DFT results

When a sheet of PbAt2 (two layers, parallel, At over Pb) is calculated with rev-vdW-DF2, the electron affinity (EA) is 4.13 eV. When ScAgCdP2 (P3m1) is calculated with PBEsol (remark: doubtful: the gap is so narrow that the bands may be inverted), the electron effective mass is 0.51 m₀. When Sc2HfZrN4 (P4/mmm) (2/2 superlattice) is calculated with PET-OMAD-S (machine-learned potential), the cell volume per atom is 11.3 Å3/atom. When Pt2AgIn (P4/mmm) is calculated with PBEsol, the calculated energy gap is 0.00 eV. We ran LDA on SnTeSe (P-3m1) (2/2 superlattice) and found that its DOS within ~0.4 eV of EF is 0.606 states/eV per atom. When Mg4Ta2Pd3Pt3 (P4/mmm) (1/1 superlattice) is calculated with r2SCAN (remark: doubtful: the k-mesh, or the interpolation on it, may be too coarse), the unit-cell parameter a is 4.149 Å and the unit cell dimension c is 10.97 Å. When Ba3SrCa4Sn2Si2 (Pm) (1/1 superlattice) is calculated with PET-OMat-S (machine-learned potential), the formation energy from the elements is -0.54 eV atom⁻¹. We ran PET-MAD-S 1.6 (machine-learned potential) on Nb3Si (Pmmn) and found that its maximum zone-centre phonon frequency ω_max of the modelled cell is 322.4 cm⁻¹. When TiPtIn (P63/mmc) is calculated with HSE06 (remark: doubtful: it includes the strain energy of another functional's geometry), the formation energy from the elements is -0.69 eV atom⁻¹. We ran PET-OMat-S (machine-learned potential) on PbMgSeTe (P63mc) and found that its elastic modulus C44 is 3.95 GPa, its maximum zone-centre phonon frequency ω_max of the modelled cell is 254.4 cm⁻¹, its Voigt-Reuss-Hill Poisson ratio ν_VRH is 0.365, its isotropic aggregate VP is 2.635 km s⁻¹, its polycrystalline shear wave velocity is 1.214 km s⁻¹ and its Debye temperature ΘD from the average sound velocity is 126.8 K. We ran HSE06 on Zr2HfGeO8 (P-1) (2/2 superlattice) and found that its strong-absorption edge at α = 10 × 10⁴ cm⁻¹ is 6.078 eV, its reflectivity at 589 nm is 12.36 %, its refractive index at 589 nm is 2.085, its imaginary part of the refractive index at 589 nm is 0.000, its refractive index at 193 nm is 2.710 and its imaginary part of the refractive index at 193 nm is 0.332. We ran PBEsol on CaCoAuSiGe (Imm2) (1/1 superlattice) and found that its K0 is 104 GPa. We ran PBEsol on hexagonal WC (P-6m2) and found that its DOS within ~0.4 eV of EF is 0.159 states/eV per atom. We ran SevenNet-0 (machine-learned potential) on Pd5Ru (Cmmm) and found that its formation energy from the elements is 0.14 eV atom⁻¹. When CrMoB (P4/mbm) (1/1 superlattice) is calculated with HSE06, the formation energy from the elements is 0.02 eV atom⁻¹. We ran r2SCAN on Pb2HfZrO6 (Amm2) (2/2 superlattice) and found that its hole eff. mass (directional harmonic avg.) is 0.601 m₀. When Zr2SnPt (Amm2) (3/3 superlattice) is calculated with HSE06, the calculated energy gap is 0.00 eV. We ran r2SCAN+D3(BJ) on chalcopyrite CuAlSe2 and found that its hole eff. mass (directional harmonic avg.) is 0.491 m₀. When SrEuCa2Mg2P2As2 (Cm) (1/1 superlattice) is calculated with PBEsol, the magnetic moment is 0.70 μB per atom. When DyCuOTe (P4/nmm) is calculated with SevenNet-l3i5 (machine-learned potential), the formation energy from the elements is -1.85 eV atom⁻¹. When GdAl2 (P6/mmm) is calculated with WC, the magnetic moment is 2.37 μB per atom. In experiments on GdAl2 (Fd-3m), the saturation moment per atom is 2.37 μB (printed per Gd atom). We ran HSEsol on NbMoB4 (P6/mmm) (1/1 superlattice) and found that its DOS within ~0.4 eV of EF is 0.321 states/eV per atom. We ran PBEsol+DMFT on D022 TiAl3 (I4/mmm) and found that its largest local d moment surviving at long times in the paramagnet is 0.134 μ_B, its largest instantaneous d-shell moment m_inst is 1.668 μ_B and its quasiparticle mass enhancement factor m*/mb is 1.133. We ran r2SCAN on K2AlInSb2 (Cm) (3/3 superlattice) and found that its formation energy from the elements is -0.46 eV atom⁻¹. We ran MS0 on Ir3NiAu (P2/m) (1/1 superlattice) and found that its DOS within ~0.4 eV of EF is 0.883 states/eV per atom, its spin polarisation near the Fermi level is -4.70 % and its largest local magnetic moment (spin contribution) is 1.128 μ_B. When HfTiV4Mo2N4 (Pmn21) (2/2 superlattice) is calculated with PET-OMAD-S (machine-learned potential), the cell volume per atom is 11.6 Å3/atom. We ran LDA on Mn2Rh2Co2AlGa (P-4m2) (2/2 superlattice) and found that its magnetic moment is 1.01 μB per atom. We ran r2SCAN on Cd3Zn3Se2Te4 (Pm) and found that its cell volume per atom is 29.6 Å3/atom. We ran MACE-MPA-0 (machine-learned potential) on HfZrTeSe (Pm) (1/1 superlattice) and found that its Voigt–Reuss–Hill shear modulus is 40.59 GPa, its VRH Young's modulus is 106.7 GPa, its maximum zone-centre phonon frequency ω_max of the modelled cell is 181.4 cm⁻¹, its Voigt-Reuss-Hill Poisson ratio ν_VRH is 0.314, its isotropic aggregate VP is 4.117 km s⁻¹ and its polycrystalline shear wave velocity is 2.143 km s⁻¹. When YLu (P-6m2) (3 + 3 superlattice) is calculated with SevenNet-0 (machine-learned potential) (remark: doubtful: it relaxed to a cell whose proportions differ from the given one's by over 8%), the cell volume per atom is 31.1 Å3/atom. When V2Pd (P4/nmm) is calculated with LDA, the DOS within ~0.4 eV of EF is 0.976 states/eV per atom. When YAgTe2 (P-3m1) is calculated with PBEsol, the cell volume per atom is 27.3 Å3/atom.